Calculated properties

1. SnNaCsBr6 (space group No. 149): r²SCAN+rVV10 CBM effective mass 1.40 m_e